DFT results

amorphous Si3N4 with 4.3 NH2 and 4.3 NH per nm², reaction [C7H5O2]* + MoCl5 → Cl* + [C7H5O2]MoCl4 at a full inhibitor layer of benzoic acid (bound by PhCOOH + NH2* → C7H5O2* + NH3; 4.3 per nm²), 1.16 nm² cell, gas at 10 Pa | transition-state theory on HSE06-D3(BJ)//r2SCAN+rVV10 (remark: not checked against measurements; from a constrained structure, not a true saddle; its edge-sharing tetrahedra may be unusually reactive; its electronic state is in doubt; one patch of a glass that a learned potential made; the final products' energy is unknown; the slab has a lower form; with estimated vibrations) | base-10 logarithm of the per-site net rate in s⁻¹ at 250 °C, assuming no competing reactions: -38.0 | base-10 logarithm of the per-site net rate in s⁻¹ at 400 °C, assuming no competing reactions: -30.0 | base-10 logarithm of the per-site net rate in s⁻¹ at 550 °C, assuming no competing reactions: -24.9
bare W(110) surface, reaction Si(nPr)Cl3 → SiC3H7* + Cl* + Cl* + Cl* (Si(nPr)Cl3 = trichloro(propyl)silane), 1.13 nm² cell, gas at 10 Pa | transition-state theory on r2SCAN+rVV10 (remark: this method missed its lab check on sticking probabilities; a higher saddle may lie on the way; an approximate top, which may be no true saddle; with estimated vibrations) | base-10 logarithm of the per-site net rate in s⁻¹ at 150 °C, assuming no competing reactions: 4.3 | base-10 logarithm of the per-site net rate in s⁻¹ at 250 °C, assuming no competing reactions: 4.2 | base-10 logarithm of the per-site net rate in s⁻¹ at 350 °C, assuming no competing reactions: 4.1 | base-10 logarithm of the per-site net rate in s⁻¹ at 450 °C, assuming no competing reactions: 3.8
bare Ru(0001) surface, reaction C3H8ClSi* + H2O → SiMe3Cl + OH* at a full inhibitor layer of chlorotrimethylsilane (bound by SiMe3Cl → SiC3H8Cl* + ½ H2; 1.9 per nm²), 1.57 nm² cell, gas at 10 Pa | transition-state theory on r2SCAN+rVV10 (remark: this method missed its lab check on layers' densities and losses; a barrierless path may exist; some of the layer's molecules broke further as it was packed; the loss may only thin the layer; the reference surface relaxed to a lower form; the surface rearranged as it relaxed) | base-10 logarithm of the per-site net rate in s⁻¹ at 150 °C, assuming no competing reactions: -9.1 | base-10 logarithm of the per-site net rate in s⁻¹ at 250 °C, assuming no competing reactions: -7.2 | base-10 logarithm of the per-site net rate in s⁻¹ at 350 °C, assuming no competing reactions: -5.9 | base-10 logarithm of the per-site net rate in s⁻¹ at 450 °C, assuming no competing reactions: -4.9
bare Co(0001) surface, reaction [C4H9S]* + HfCl4 → Cl* + [C4H9S]HfCl3 at a full inhibitor layer of butanethiol (bound by BuSH → C4H9S* + ½ H2; 6.1 per nm²), less one molecule per cell,, 1.47 nm² cell, gas at 10 Pa | transition-state theory on optB88-vdW//r2SCAN+rVV10 (remark: not checked against measurements; from a constrained structure, not a true saddle; the products lie above the transition state; the separated products may be too high; the top may be a constrained point on the way into the layer; with estimated vibrations) | base-10 logarithm of the per-site net rate in s⁻¹ at 150 °C, assuming no competing reactions: -11.7 | base-10 logarithm of the per-site net rate in s⁻¹ at 250 °C, assuming no competing reactions: -8.2 | base-10 logarithm of the per-site net rate in s⁻¹ at 350 °C, assuming no competing reactions: -5.9
amorphous Al$_2$O$_3$ with 7.2 OH/nm², reaction O-H* + SiMe3(OMe) → O-SiMe3* + MeOH (SiMe3(OMe) = methoxytrimethylsilane), 1.11 nm² cell, gas at 10 Pa | transition-state theory on rev-vdW-DF2//r2SCAN+rVV10 (remark: this method missed its lab check on sticking probabilities; crowded by its periodic images; one patch of a glass that a learned potential made; the slab has a lower form) | base-10 logarithm of the per-site net rate in s⁻¹ at 150 °C, assuming no competing reactions: -7.0 | base-10 logarithm of the per-site net rate in s⁻¹ at 250 °C, assuming no competing reactions: -6.1 | base-10 logarithm of the per-site net rate in s⁻¹ at 350 °C, assuming no competing reactions: -5.4 | base-10 logarithm of the per-site net rate in s⁻¹ at 450 °C, assuming no competing reactions: -4.9
amorphous HfO2 with 6.7 OH per nm², reaction O-H* + HfCl4 → O-HfCl3* + HCl at a full inhibitor layer of 2,2,6,6-tetramethyl-3,5-heptanedione (enol) (bound by Hthd + OH* → C11H19O2* + H2O; 1.7 per nm²), less one molecule per cell,, 1.19 nm² cell, gas at 10 Pa | transition-state theory on HSE06-D3(BJ)//r2SCAN+rVV10 (remark: not checked against measurements; an unconfirmed saddle; one patch of a glass that a learned potential made; with estimated vibrations) | base-10 logarithm of the per-site net rate in s⁻¹ at 150 °C, assuming no competing reactions: 0.9 | base-10 logarithm of the per-site net rate in s⁻¹ at 250 °C, assuming no competing reactions: 3.7 | base-10 logarithm of the per-site net rate in s⁻¹ at 350 °C, assuming no competing reactions: 4.1
model SiOCH: methylated a-SiO$_2$, 2.8 Si-CH$_3$ nm⁻², 1.4 OH nm⁻², reaction O-H* + Hf(NMe2)4 → O-Hf(NMe2)3* + HNMe2 (Hf(NMe2)4 = tetrakis(dimethylamido)hafnium), 1.45 nm² cell, gas at 10 Pa | transition-state theory on HSE06-D3(BJ)//r2SCAN+rVV10 (remark: r2SCAN+rVV10 missed its lab check on sticking probabilities; an upper limit; no saddle was found; one patch of a glass that a learned potential made; the slab may have a lower form) | base-10 logarithm of the per-site net rate in s⁻¹ at 150 °C, assuming no competing reactions: 4.1 | base-10 logarithm of the per-site net rate in s⁻¹ at 250 °C, assuming no competing reactions: 4.1 | base-10 logarithm of the per-site net rate in s⁻¹ at 350 °C, assuming no competing reactions: 4.0 | base-10 logarithm of the per-site net rate in s⁻¹ at 450 °C, assuming no competing reactions: 4.0
H-terminated Ge(100)-(2×1), one H per surface dimer atom, reaction Ge-H* + SiH3Cl → Ge-SiH3* + HCl, 1.28 nm² cell, gas at 10 Pa | transition-state theory on rev-vdW-DF2//r2SCAN+rVV10 (remark: this method missed its lab check on sticking probabilities; with estimated vibrations) | base-10 logarithm of the per-site net rate in s⁻¹ at 150 °C, assuming no competing reactions: -14.1 | base-10 logarithm of the per-site net rate in s⁻¹ at 250 °C, assuming no competing reactions: -11.0 | base-10 logarithm of the per-site net rate in s⁻¹ at 350 °C, assuming no competing reactions: -8.9 | base-10 logarithm of the per-site net rate in s⁻¹ at 450 °C, assuming no competing reactions: -7.4
bare Cu(111) surface, reaction HexSH → C6H13S* + H* (by S-H scission; HexSH = hexanethiol), 0.88 nm² cell, gas at 10 Pa | transition-state theory on rev-vdW-DF2//r2SCAN+rVV10 (remark: this method missed its lab check on sticking probabilities; assumes that the H is carried off; crowded by its periodic images) | base-10 logarithm of the per-site net rate in s⁻¹ at 150 °C, assuming no competing reactions: 4.4 | base-10 logarithm of the per-site net rate in s⁻¹ at 250 °C, assuming no competing reactions: 4.3 | base-10 logarithm of the per-site net rate in s⁻¹ at 350 °C, assuming no competing reactions: 4.2 | base-10 logarithm of the per-site net rate in s⁻¹ at 450 °C, assuming no competing reactions: 3.9
amorphous-like RuO$_2$ layer on Ru(0001) with 3.8 surface OH per nm² (modelling Ru's native oxide), reaction OH* + H2 → H* + H2O, 1.57 nm² cell, gas at 10 Pa | transition-state theory on rev-vdW-DF2//r2SCAN+rVV10 (remark: r2SCAN+rVV10 missed its lab check on barriers; its electronic state is in doubt; one patch of a glass that a learned potential made) | base-10 logarithm of the per-site net rate in s⁻¹ at 150 °C, assuming no competing reactions: -3.4 | base-10 logarithm of the per-site net rate in s⁻¹ at 250 °C, assuming no competing reactions: -2.3 | base-10 logarithm of the per-site net rate in s⁻¹ at 350 °C, assuming no competing reactions: -1.6 | base-10 logarithm of the per-site net rate in s⁻¹ at 450 °C, assuming no competing reactions: -1.1
hydroxylated monoclinic ZrO2(-111), with 4.5 bridging OH per nm², reaction O-H* + MoCl5 → O-MoCl4* + HCl at a full inhibitor layer of acetylacetone (enol) (bound by Hacac + OH* → C5H7O2* + H2O; 3.0 per nm²), less one molecule per cell,, 1.33 nm² cell, gas at 10 Pa | transition-state theory on optB88-vdW//r2SCAN+rVV10 (remark: not checked against measurements; from a constrained structure, not a true saddle; the reference layer relaxed to a lower form; the top may be a constrained point on the way into the layer; with estimated vibrations) | base-10 logarithm of the per-site net rate in s⁻¹ at 250 °C, assuming no competing reactions: 1.5 | base-10 logarithm of the per-site net rate in s⁻¹ at 400 °C, assuming no competing reactions: 0.8 | base-10 logarithm of the per-site net rate in s⁻¹ at 550 °C, assuming no competing reactions: 0.4
clean TiN(100), reaction [C2H5O]* + Mo(NtBu)2(NMe2)2 → NMe2* + [C2H5O]Mo(NtBu)2(NMe2) (Mo(NtBu)2(NMe2)2 = bis(tert-butylimido)bis(dimethylamido)molybdenum) at a full inhibitor layer of ethanol (bound by EtOH → C2H5O* + ½ H2; 6.7 per nm²), 1.78 nm² cell, gas at 10 Pa | transition-state theory on rev-vdW-DF2//r2SCAN+rVV10 (remark: not checked against measurements; from a constrained structure, not a true saddle; the final products' energy is unknown; with estimated vibrations) | base-10 logarithm of the per-site net rate in s⁻¹ at 150 °C, assuming no competing reactions: -62.3 | base-10 logarithm of the per-site net rate in s⁻¹ at 250 °C, assuming no competing reactions: -51.8 | base-10 logarithm of the per-site net rate in s⁻¹ at 350 °C, assuming no competing reactions: -44.7
hydrogen-passivated Si$_{0.5}$Ge$_{0.5}$(100)-(2×1) surface with a single H on every dimer atom, reaction Si-H* + Hf(NMe2)4 → Si-Hf(NMe2)3* + HNMe2 (Hf(NMe2)4 = tetrakis(dimethylamido)hafnium), 1.22 nm² cell, gas at 10 Pa | transition-state theory on r2SCAN+rVV10 (remark: this method missed its lab check on sticking probabilities; a lower path may exist; one random arrangement of the alloy; with estimated vibrations) | base-10 logarithm of the per-site net rate in s⁻¹ at 150 °C, assuming no competing reactions: -1.7 | base-10 logarithm of the per-site net rate in s⁻¹ at 250 °C, assuming no competing reactions: -1.9 | base-10 logarithm of the per-site net rate in s⁻¹ at 350 °C, assuming no competing reactions: -2.0 | base-10 logarithm of the per-site net rate in s⁻¹ at 450 °C, assuming no competing reactions: -2.0
w-CoO(0001) with a bridging OH density of 5.7 × 10¹⁴ cm⁻² (Co native oxide model), reaction O-H* + HfCl4 → O-HfCl3* + HCl at a full inhibitor layer of acetylacetone (enol) (bound by Hacac + OH* → C5H7O2* + H2O; 2.8 per nm²), 1.40 nm² cell, gas at 10 Pa | transition-state theory on HSE06-D3(BJ)//r2SCAN+rVV10 (remark: not checked against measurements; from a constrained structure, not a true saddle; the products lie above the transition state; with estimated vibrations) | base-10 logarithm of the per-site net rate in s⁻¹ at 150 °C, assuming no competing reactions: 3.1 | base-10 logarithm of the per-site net rate in s⁻¹ at 250 °C, assuming no competing reactions: 4.1 | base-10 logarithm of the per-site net rate in s⁻¹ at 350 °C, assuming no competing reactions: 4.1
bare Mo(110), reaction MoOCl4 → MoOCl3* + Cl* at a full inhibitor layer of butanal (bound by butanal → C4H7O* + ½ H2; 5.9 per nm²), less one molecule per cell,, 1.54 nm² cell, gas at 10 Pa | transition-state theory on rev-vdW-DF2//r2SCAN+rVV10 (remark: not checked against measurements; a product has no bond to the surface, and might desorb; from a constrained structure, not a true saddle; the adsorbed precursor is ionized, so this holds only at about one per cell; the product can fall back, so it assumes a further step that takes 1 s; the rate leaves out the wait in a deeper state, so may be far too fast; the top may be a constrained point on the way into the layer; with estimated vibrations) | base-10 logarithm of the per-site net rate in s⁻¹ at 250 °C, assuming no competing reactions: -1.7 | base-10 logarithm of the per-site net rate in s⁻¹ at 400 °C, assuming no competing reactions: -3.4 | base-10 logarithm of the per-site net rate in s⁻¹ at 550 °C, assuming no competing reactions: -5.2
clean NiAl(110), reaction MoCl5 → MoCl4* + Cl* at a full inhibitor layer of aniline (bound by aniline → C6H6N* + ½ H2; 4.3 per nm²), 0.92 nm² cell, gas at 10 Pa | transition-state theory on optB88-vdW//r2SCAN+rVV10 (remark: not checked against measurements; from a constrained structure, not a true saddle; the adsorbed precursor is ionized, so this holds only at about one per cell; the inhibitors move aside, over an unknown barrier; the product can fall back, so it assumes a further step that takes 1 s; the top may be a constrained point on the way into the layer; with estimated vibrations) | base-10 logarithm of the per-site net rate in s⁻¹ at 250 °C, assuming no competing reactions: -14.9 | base-10 logarithm of the per-site net rate in s⁻¹ at 400 °C, assuming no competing reactions: -11.7 | base-10 logarithm of the per-site net rate in s⁻¹ at 550 °C, assuming no competing reactions: -10.8
amorphous WO$_3$ with 4.1 OH/nm² (model of the native oxide on W), reaction Ru(cymene)(chd) → Ru(cymene)* + chd (Ru(cymene)(chd) = (1,3-cyclohexadiene)(p-cymene)ruthenium), 1.46 nm² cell, gas at 10 Pa | transition-state theory on r2SCAN+rVV10 (remark: this method missed its lab check on sticking probabilities; a lower path may exist; an electron probably moves on adsorption; an upper limit; from a constrained structure, not a true saddle; one patch of a glass that a learned potential made; the adsorbed molecule is an ion; with estimated vibrations) | base-10 logarithm of the per-site net rate in s⁻¹ at 150 °C, assuming no competing reactions: -10.5 | base-10 logarithm of the per-site net rate in s⁻¹ at 250 °C, assuming no competing reactions: -8.7 | base-10 logarithm of the per-site net rate in s⁻¹ at 350 °C, assuming no competing reactions: -7.5 | base-10 logarithm of the per-site net rate in s⁻¹ at 450 °C, assuming no competing reactions: -6.6
amorphous Ta$_2$O$_5$ with 4.7 OH/nm², reaction C5H13O3Si* + H2O → C5H14O3Si + OH* at a full inhibitor layer of trimethoxy(propyl)silane (bound by Si(nPr)(OMe)3 + H* → SiC5H13O2* + CH4O; 1.6 per nm²), 1.27 nm² cell, gas at 10 Pa | transition-state theory on rev-vdW-DF2//r2SCAN+rVV10 (remark: r2SCAN+rVV10 missed its lab check on layers' densities and losses; one patch of a glass that a learned potential made; the loss may only thin the layer; the slab has a lower form) | base-10 logarithm of the per-site net rate in s⁻¹ at 150 °C, assuming no competing reactions: -6.2 | base-10 logarithm of the per-site net rate in s⁻¹ at 250 °C, assuming no competing reactions: -4.7 | base-10 logarithm of the per-site net rate in s⁻¹ at 350 °C, assuming no competing reactions: -3.8 | base-10 logarithm of the per-site net rate in s⁻¹ at 450 °C, assuming no competing reactions: -3.2
amorphous TiO2 with 4.1 OH per nm², reaction C6H11* + H2 → C6H12 + H* at a full inhibitor layer of 3-hexyne (bound by hexyne + H* → C6H11*; 2.7 per nm²), 1.46 nm² cell, gas at 10 Pa | transition-state theory on r2SCAN+rVV10 (remark: this method missed its lab check on layers' densities and losses; one patch of a glass that a learned potential made; the loss may only thin the layer; with estimated vibrations) | base-10 logarithm of the per-site net rate in s⁻¹ at 150 °C, assuming no competing reactions: -33.6 | base-10 logarithm of the per-site net rate in s⁻¹ at 250 °C, assuming no competing reactions: -26.7 | base-10 logarithm of the per-site net rate in s⁻¹ at 350 °C, assuming no competing reactions: -22.1 | base-10 logarithm of the per-site net rate in s⁻¹ at 450 °C, assuming no competing reactions: -18.7
bare tetragonal W2N(001), of the β-Mo2N type, reaction MoO2Cl2 → MoO2Cl* + Cl*, 1.46 nm² cell, gas at 10 Pa | transition-state theory on r2SCAN+rVV10 (remark: this method missed its lab check on sticking probabilities; a lower path may exist; the product can fall back, so it assumes a further step that takes 1 s; the product is barely a minimum; the slab has a lower form) | base-10 logarithm of the per-site net rate in s⁻¹ at 150 °C, assuming no competing reactions: -4.5 | base-10 logarithm of the per-site net rate in s⁻¹ at 250 °C, assuming no competing reactions: -3.5 | base-10 logarithm of the per-site net rate in s⁻¹ at 350 °C, assuming no competing reactions: -2.9 | base-10 logarithm of the per-site net rate in s⁻¹ at 450 °C, assuming no competing reactions: -2.4